First-principles data

| compound | symmetry | system | theory | remark | result |
|---|---|---|---|---|---|
| AlPb2NbO6 | Pmm2 | - | r²SCAN | doubtful | electron effective mass m* 1.00 m0 |
| hexagonal GST225 | - | -3% (0001) biaxial strain, out-of-plane dimension fixed | rev-vdW-DF2 | - | strain energy Es 20.00 meV per atom; average of the two in-plane principal stresses (tension taken as positive) -3.384 GPa |